Computed values

We ran r2SCAN+rVV10 on GeSiO4 (space group C2) and found that its computed maximum gap around the Fermi energy is 4.717 eV and its computed occupied-unoccupied gap is 4.717 eV.

We ran HSE on ReO3-type WO<sub>3</sub> and found that its computed maximum gap around the Fermi energy is 1.633 eV and its computed occupied-unoccupied gap is 1.633 eV. In experiments on WO3 (P21/c), the band gap is 2.7 eV (n-type).

When a neutral Ge monovacancy (VGe) (site 2 of 2) in GeSi<sub>2</sub>N<sub>4</sub> (space group Pm, No. 6) (28-atom cell) is calculated with HSE, the computed maximum gap around the Fermi energy is 2.792 eV, the total magnetic moment per cell is 4 Bohr magnetons and the maximum local spin moment is 0.742 Bohr magnetons.

We ran GGA-PBEsol on Na-site Zn (ZnNa) in Na<sub>2</sub>SiO<sub>3</sub> (space group Cmc2<sub>1</sub>, No. 36) (8.33% Zn) and found that its computed maximum gap around the Fermi energy is 3.039 eV and its computed occupied-unoccupied gap is 0.000 eV.

We ran HSE06@PBE on SiGe<sub>3</sub>O<sub>8</sub> (space group Immm, No. 71) and found that its computed maximum gap around the Fermi energy is 3.747 eV and its computed occupied-unoccupied gap is 3.747 eV.

When a neutral Mg-on-Cd antisite in MgCdSSe (space group P3m1) (36-atom cell) is calculated with HSE03, the computed maximum gap around the Fermi energy is 2.349 eV and the computed occupied-unoccupied gap is 2.349 eV.

We ran GGA-PBEsol on titanium at the gallium position in tetragonal Al2GaInN4 (space group P-42m, tetragonal) (1 in 4) (remark: doubtful: the moment doesn't fit the electron count, so bands are partly filled on this k-mesh) and found that its computed maximum gap around the Fermi energy is 2.037 eV and its computed occupied-unoccupied gap is 0.000 eV.

We ran HSE06@PBE on N-site O (ON) (site 1 of 2) in AsPN<sub>2</sub>F<sub>4</sub> (space group Cm, No. 8) (1 in 6) and found that its computed maximum gap around the Fermi energy is 2.978 eV, its computed occupied-unoccupied gap is 1.859 eV, its total magnetic moment per cell is 1 Bohr magnetons and its maximum local spin moment is 0.210 Bohr magnetons.